We ran AM05 on Hf4AlPC2 (#187) and found that its D(E) averaged from about 0.2 eV below to about 0.2 eV above EF is 0.406 states/eV per atom.